Compound  System  Theory  Mean nearest-neighbour distance [Å]  Thickness t measured between outermost atomic centres [Å]  Shortest interatomic distance between a substituted site and the remainder of the film [Å]
Au4Ag3In2  (001) film, about 8 Å thick (on the ordered crystal's own axes), with Ni for the outermost Ag  DFT-PBEsol  2.553  6.136  2.504